First-principles data

When TbRhH₃ [Cmcm] is calculated with r2SCAN meta-GGA, the E_form is -0.7 eV/atom.

When NdB [Cmcm] is calculated with vdW-DF3-opt2, the E_form is -0.3 eV/atom.

When Tb₂PdAl₄Ge₂ [I4/mmm] is calculated with r2SCAN meta-GGA, the E_form is -0.7 eV/atom.

When ZrTiAs [Pnma] (no spin) is calculated with r²SCAN+rVV10, the E_form is -1.1 eV/atom.